Calculated properties

formation of the Cl⁺ fragment ion from gaseous BCl<sub>2</sub>(NH<sub>3</sub>)⁺ by neutral loss of BCl(NH<sub>3</sub>) / ωB97M-V//ωB97X-D3(BJ) (remark: not checked against measurements) / dissociation energy at 0 K: 11.79 eV